DFT results

Al5GaAs5Sb in No. 6, tin-for-arsenic substitution (site 5 of 5), 1 out of 20
functional: PBEsol
substitution energy: 2.04 eV

Au9AgIn2 in P4/mmm, Co substituting for Au (site 2 of 4), 1 in 18
functional: r²SCAN+rVV10
remark: doubtful: it includes the strain energy of another functional's geometry
substitution energy: 0.62 eV

TiS in No. 187, copper-for-titanium substitution, 1 out of 18
functional: r²SCAN
substitution energy: 3.62 eV

SnAuMg2 in No. 123, nickel-for-gold substitution, 1 out of 8
functional: HSE06
substitution energy: 0.91 eV

δ-SrSiO3, lutetium-for-strontium substitution (site 3 of 3), 1 out of 6
functional: r²SCAN+rVV10
substitution energy: 1.69 eV

Hf2Ge in No. 140, titanium-for-hafnium substitution, 1 out of 16
functional: rev-vdW-DF2
remark: doubtful: it includes the strain energy of another functional's geometry
substitution energy: 0.33 eV

Zn3Ti3N in No. 227, magnesium-for-zinc substitution (6-fold site), 1 out of 12
functional: r²SCAN+rVV10
substitution energy: 1.04 eV

B1 CdSe, sulfur-for-selenium substitution, 1 out of 27
functional: PBEsol
substitution energy: -0.11 eV

Ti2Hf2CN3 in No. 123, sulfur-for-carbon substitution, 1 out of 4
functional: PET-OMAD-S (machine-learned potential)
substitution energy: 0.03 eV

Mo3K2As3 in No. 187, germanium-for-arsenic substitution (site 1 of 2), 1 out of 12
functional: OFR2
remark: doubtful: it includes the strain energy of another functional's geometry
substitution energy: 1.17 eV

PbZnSe2 in P63mc, Ga substituting for Pb, 1 in 8
functional: SevenNet-l3i5 (machine-learned potential)
remark: doubtful: it includes the strain energy of another functional's geometry
substitution energy: 0.34 eV

Mg2ScWO6 in R3, Sr substituting for Mg (site 2 of 2), 1 in 8
functional: r²SCAN+D3(BJ)-ATM+SOC
remark: doubtful: it includes the strain energy of another functional's geometry
substitution energy: 0.46 eV